Calculated properties

Formula, Space group, Functional, Remark, Self-trapping energy EST of a hole [eV]
Si2BP, "I-42d, No. 122", DFT-r2SCAN, no self-trapped carrier was found, 0.00